Simulation summary

[DFT (PBEsol)] Sc3AlN4 in Pm-3m, neutral Sc vacancy, 32-atom cell, from the pure elements: defect formation enthalpy ΔH_f = 9.56 eV
[DFT (PBE)] GeSe2, neutral Se-on-Ge antisite defect (Se_Ge) in a sheet, Se-rich environment, 36 atoms per supercell: defect formation enthalpy ΔH_f = 1.44 eV
[AM05] TiReSi in P-62m, no. 189, neutral Re-on-Si antisite defect (Re_Si) (6-fold site), 27-atom supercell, referenced to the pure elements (remark: doubtful: it includes the strain energy of another functional's geometry): defect formation enthalpy ΔH_f = 3.80 eV
[DFT (PBE)] InGa3Al2Sb6 in P3m1, neutral Al vacancy (site 1 of 2), 36-atom cell, from the pure elements (remark: doubtful: it includes the strain energy of another functional's geometry): defect formation enthalpy ΔH_f = 1.81 eV
[DFT (PBE)] PbTi3O8 in Cmmm, neutral O vacancy (next to 1 O, 1 Pb and 2 Ti), 24-atom cell, from the pure elements (remark: doubtful: it includes the strain energy of another functional's geometry): defect formation enthalpy ΔH_f = 1.09 eV
[DFT (PBEsol)] GeH, neutral vacancy on the H sublattice (V_H) in a sheet, Ge-rich environment, 36 atoms per supercell (remark: doubtful): defect formation enthalpy ΔH_f = 1.36 eV
[r2SCAN meta-GGA] Ga6AlAs6Sb in P1, neutral Sb-on-Ga antisite (site 3 of 6), 28-atom cell, from the pure elements (remark: doubtful: it includes the strain energy of another functional's geometry): defect formation enthalpy ΔH_f = 2.68 eV
[DFT (PBE)] GeSi2 in Cm, no. 8, neutral vacancy on the Ge sublattice (V_Ge) (site 1 of 4), Ge-rich environment, 36 atoms per supercell: defect formation enthalpy ΔH_f = 3.02 eV